Simulation summary

r²SCAN run on triclinic bismuth titanium molybdenum oxide (Bi6Ti3MoO18) (P1, no. 1) finished: average QTAIM charge of Bi = 2.00 e, average QTAIM charge of Ti = 2.31 e, average QTAIM charge of Mo = 2.85 e, average QTAIM charge of O = -1.21 e
r²SCAN+rVV10 run on orthorhombic Y-Bi compound YBi2 (Pnma, no. 62) finished: average QTAIM charge of Y = 1.60 e, average QTAIM charge of Bi = -0.80 e